Computed values

When La3Pt2Si3 (space group Cmcm) is calculated with DFT (r2SCAN), the absorption of a small sphere in water (400 to 700 nm) is 16 μm²/μm³ and the absorption of a small sphere in water (700 to 1350 nm) is 6.7 μm²/μm³.
We ran DFT (r2SCAN) on Na2Sr6Rh (space group Fm-3m, #225) and found that its wavelength (dip in reflectance) is 390 nm and its reflectance (dip in reflectance) is 37 %.
We ran DFT (r2SCAN) on ordered Hf0.5Zr0.5Ir (space group Cmcm, #63) (remark: metallic, and in good metals electrons carry most of the heat) and found that its bulk over shear modulus is 2.78, its longitudinal sound speed is 4.52 km/s, its transverse sound speed is 2.23 km/s, its mean sound speed is 2.51 km/s, its Debye temperature is 284 K and its minimum lattice thermal conductivity is 0.73 W/(m K).
We ran DFT (r2SCAN) on Pr3NS3 (space group Pnma) (remark: 4f levels left out) and found that its gap slope with pressure is -93.0 meV/GPa, its computed gap slope with log volume is 4.90 eV, its computed least direct gap slope with log volume is 4.90 eV and its hydrostatic bulk modulus is 52.7 GPa.
When TiSnS3 (space group Pnma, #62) is calculated with r2SCAN+rVV10, the shear modulus is 22.8 GPa, the Young's modulus is 56.4 GPa, the Poisson ratio is 0.24, the density is 4.06 g/cm³, the hydrostatic bulk modulus is 33.4 GPa and the universal anisotropy index is 1.2.
When Gd3MnI3 (space group P21/m) is calculated with r2SCAN+rVV10, the states at the Fermi level is 0.29 per eV per atom.
We ran r2SCAN shifted to the HSE06 gap+SOC on Sr4PbCl10 (space group I4/m, #87) and found that its onset of direct absorption at 1 per μm is 4.88 eV, its computed onset above band gap is 0.16 eV, its onset of direct absorption at 10 per μm is 4.88 eV, its direct absorption at 589 nm is 0.00 per μm and its efficiency of an ideal solar cell 0.5 μm thick by direct absorption is 0.0 %.
When Ba4CaInAl5 (space group P-6m2, #187) is calculated with DFT (r2SCAN), the field gradient Vzz (Ca) is -0.46 ×10²¹ V/m², the field gradient's asymmetry (Ca) is 0.00, the quadrupole coupling size (Ca) is 0.453 MHz, the highest NQR line (Ca) is 0.097 MHz, the field gradient Vzz (In) is 4.87 ×10²¹ V/m² and the field gradient's asymmetry (In) is 0.00.
We ran DFT (r2SCAN) on Hf9Re4Fe (space group P63/mmc) and found that its formation energy is -0.3 eV per atom.
When Sr3AgAl4 (space group Pmmn, #59) is calculated with DFT (r2SCAN), the reflectance (450 nm) is 49 %, the reflectance (550 nm) is 53 %, the reflectance (633 nm) is 56 % and the reflectance (650 nm) is 55 %.
When EuNiN (space group P42/mmc, #131) is calculated with DFT (r2SCAN), the nearest neighbours (Ni–N) is 1.80 Å and the nearest neighbours (Eu–N) is 2.54 Å.
We ran DFT (r2SCAN) on T′-La2CuO4 (space group I4/mmm, #139) and found that its electrons per atom (filled shells, La 5d) is 1.2, its band centre from the valence band top (filled shells, La 5d) is -2.33 eV, its electrons per atom (filled shells, La 4f) is 0.2, its band centre from the valence band top (filled shells, La 4f) is -1.32 eV, its electrons per atom (filled shells, Cu 3d) is 9.3 and its band centre from the valence band top (filled shells, Cu 3d) is -2.64 eV.
We ran DFT (r2SCAN) on V8Rh (space group I4/mmm, #139) and found that its field gradient Vzz (Rh) is 8.40 ×10²¹ V/m² and its field gradient's asymmetry (Rh) is 0.00.
We ran DFT (r2SCAN) on Mg8In2Sb (space group C2/m, #12) and found that its formation energy is -0.1 eV per atom.
We ran r2SCAN+rVV10 on Ag2GaGeTe4 (space group I-4, #82) and found that its elastic constant (C16) is 2.2 GPa.
We ran DFT (r2SCAN) on Ca8Ga2Al (space group C2/m, #12) and found that its mean Bader charge (Ca) is 1.18 e, its mean Bader charge (Ga) is -3.07 e and its mean Bader charge (Al) is -3.30 e.